{"compound": "AgCuLi2Te2", "space_group": "Pmc21, orthorhombic", "method": "r2SCAN+rVV10", "mass density [g/cm3]": 5.97, "E_hull (compound itself excluded from the hull) [meV/atom]": 41, "cohesive energy per atom [eV per atom]": 3.17}
{"compound": "Br4CaMg", "space_group": "P2/m, monoclinic", "method": "r2SCAN+rVV10", "E_f [eV per atom]": -2.0}
{"compound": "La3SrTe2", "space_group": "I4mm, tetragonal", "method": "anisotropic Eliashberg theory in PBEsol", "critical temperature within the anisotropic Migdal–Eliashberg formalism [K]": 1.4}
{"compound": "AsAuLaPZn", "space_group": "P3m1, trigonal", "method": "DFT-PBE", "volume [Å^3/atom]": 22}